With transition-state theory on optB88-vdW//r²SCAN+rVV10 (no better than guessing on published processes), we obtain for the initial uptake of HfCl4 after the inhibitor CF3COOH (100 Pa; a full layer wherever it stays) on adsorbate-free W(110) against non-crystalline Si3N4 with 4.3 NH2 and 4.3 NH per square nanometre (partial pressure of the precursor: 10 Pa) (remark: r2SCAN+rVV10 missed its lab check on sticking probabilities; first steps on ideal surfaces, not a film's selectivity; one patch of a glass that a learned potential made; the slab has a lower form; this approach missed its lab check on selectivity; uptake on Si3N4 is rough; uptake on W(110) is rough) a decadic logarithm of the uptake rate ratio r(W(110))/r(Si3N4) at 150 °C of 8.9.